Calculations on the V_Ni–Ar complex in orthorhombic Ni2Si (space group Pnma) (the lowest of the inequivalent Ni sites, Ar next to 10 Ni and 6 Si) with PBEsol on rescaled r2SCAN geometries (remark: not checked against measurements; the whole cell distorts with the interstitial, so it may depend much on the cell's size; the small cell strains the interstitial, raising its energy; includes the vacancy's move to another kind of site) yield an interstitial Ar–vacancy binding energy without zero-point correction (positive = attractive) of 3.38 eV and a vacancy trap binding energy for the argon interstitial (attraction positive, r2SCAN ZPVE included) of 3.38 eV. Calculations on Ar trapped at a vacancy of Si in TiSi (space group Pnma) (Ar next to 5 Ti and 2 Si) with r2SCAN+rVV10 on rescaled r2SCAN geometries (remark: not checked against measurements; the small cell strains the interstitial, raising its energy) yield an interstitial Ar–vacancy binding energy without zero-point correction (positive = attractive) of 6.04 eV and a vacancy trap binding energy for the argon interstitial (attraction positive, r2SCAN ZPVE included) of 6.05 eV. With r2SCAN+rVV10 on rescaled r2SCAN geometries, we obtain for the V_Ti–Ar complex in tetragonal Al3Ti (space group I4/mmm) (Ar next to 12 Al) (remark: not checked against measurements; the lowest interstitial has a host atom off its site, which may take a high barrier to reach; in the undisturbed crystal it would dissolve less, bind to vacancies much more strongly and perhaps move faster) an interstitial Ar–vacancy binding energy without zero-point correction (positive = attractive) of 3.45 eV and a vacancy trap binding energy for the argon interstitial (attraction positive, r2SCAN ZPVE included) of 3.44 eV.